| compound | space group | case | functional | result |
|---|---|---|---|---|
| orthorhombic MnFeNi2 | Imm2, No. 44 | - | PBEsol | lattice constant a 3.486 Å; b-axis lattice constant 3.487 Å; c-axis lattice parameter 6.995 Å; theoretical density 8.911 g/cm³; mean NN distance 2.450 Å; shortest Mn–neighbor distance in the first coordination shell 2.443 Å |
| AgI-IV | - | - | PBE+D3(BJ) | lowest ω_opt(Γ) (< 0 if imaginary) 36.48 cm⁻¹ |
| orthorhombic HgSTe4 | Pmmn, No. 59 | at 6 GPa | PBEsol | computed VBM–CBM gap 0.00 eV |
| MoTe2 | - | 2D form | HSE06 | CBM depth below vacuum 3.65 eV |